tetragonal Ti2HfN3 in I4/mmm, #139 was studied in optB88-vdW, where its density of states within about 0.2 eV of the Fermi level equals 0.381 states/eV per atom.